First-principles data

- lutetium indium nitride Lu2InN3 (No. 164): derived from G0W0 with the Wannier-Mott model (from r2SCAN) calculated absolute offset of the optical energy gap from 2.1 eV 0.05 eV
- lanthanum niobium oxide LaNb3O6 (No. 189): derived from G0W0 with the Wannier-Mott model (from r2SCAN) calculated absolute offset of the optical energy gap from 2.1 eV 0.25 eV
- Ba3(BO3)P (No. 160): derived from G0W0 with the Bethe-Salpeter equation (from r2SCAN) calculated absolute offset of the optical energy gap from 2.1 eV 0.09 eV